DFT results

- polycrystalline Cu containing 0.3% Bi (grain size 40 nm, Σ5(310) boundaries): our DFT code (PBE) with saddles activation energy of the metal in the covered boundary 0.785 eV, solute left in the grains 0.013 at%, segregation energy -1.51 eV, log10 of the lifetime in hours 0.79
- PrNiH4 [#63]: r2SCAN meta-GGA formation energy -0.53 eV/atom
- Ta2Os [P4/nmm]: r2SCAN meta-GGA volume 16.7 Å³/atom
- LaIn3 [Pm-3m], (211) surface: r2SCAN+rVV10 work function 3.63 eV
- Cs2NaAgH4 [#82]: HSE06 hybrid DFT calculated least direct gap 3.72 eV
- Pb impurity in Ag at 295 °C and −1.2 GPa: VASP (PBE) (remark: positive pressure is hydrostatic tension) solute's relaxation volume 10.4 Å³, attempt frequency 1.41 THz, activation energy of the solute's diffusion 1.30 eV, log10 of the solute's D in cm²/s -13.59
- ThCuAsO [#129]: HSE06 hybrid DFT calculated band gap 0.00 eV
- YUSi [#129]: r2SCAN meta-GGA largest atomic moment 1.85 μB, magnetisation 0.12 T, size of the spin polarisation at Fermi level 3 %, lead of parallel spins over the best other order -39.5 meV per magnetic atom
- Ba2AgGe [#59]: DFT (PBE) density 5.34 g/cm³, energy above competing phases 65 meV/atom, cohesive energy 2.90 eV/atom, states at Fermi level 0.87 per eV per atom
- vacancy-ordered double perovskite cesium hexabromoplatinate: r2SCAN+rVV10 formation energy -1.24 eV/atom
- NaTeF5 [Cm]: GW (G0W0@r2SCAN) calculated band gap 9.09 eV
- Li2PtAl [#216], face: (1 1 0), rich: Li: r2SCAN meta-GGA surface energy of the lowest termination of (110) where Li is richest 0.74 J/m²
- ThPtInGe2 [#107]: r2SCAN+rVV10 density 10.79 g/cm³, cohesive energy 5.22 eV/atom, states at Fermi level 0.327 per eV per atom
- solid solution of 20 mol% InAs in GaAs, Be-doped at a level of 10^19.6 cm⁻³, grown under hydrogen (10^−1 bar, 900 °C, anion share 0.62) and thermally annealed at 725 °C: VASP (PBEsol) (remark: in holes, at the solubility limit) log10 of the doping limit per cm³ 20.76
- Mg3Si2O5(OH)4 [P31m]: r2SCAN meta-GGA density 2.58 g/cm³, energy above competing phases -10 meV/atom, cohesive energy 5.17 eV/atom [measured: density = 2.53 g/cm³ (lizardite)]
- orthorhombic germanium monosulfide [#62]: r2SCAN+D4 density 4.09 g/cm³, energy above competing phases 16 meV/atom [measured: density = 4.24 g/cm³ (orthorhombic, single crystal, calculated from X-ray cell)]
- Zr3Hg2H4(107) surface [#139]: r2SCAN+rVV10 surface energy 1.37 J/m2
- NaScBr3F [#65]: r2SCAN+rVV10 density 3.37 g/cm³, energy above competing phases 40 meV/atom, cohesive energy 4.16 eV/atom
- Ca2Pt2Cd [Immm]: r2SCAN meta-GGA volume 22.2 Å³/atom
- SnIF [Pnma]: HSE06 hybrid DFT calculated least direct gap 3.54 eV
- germanium (111) surface strained by +3% with CF3 groups on two thirds of its sites and arsenic on the rest: DFT (PBEsol) (remark: counted from the hydrogen-terminated face) added surface stress 0.308 N/m
- AcWN3 [#161]: HSE06 hybrid DFT calculated band gap 1.82 eV
- Rb2P2S6 [#71]: a fit to the RPA's screening (on r2SCAN's bands) inverse range of the screening 1.23 Å⁻¹
- alpha-niobyl phosphate(001) surface: r2SCAN+rVV10 ionization potential 9.19 eV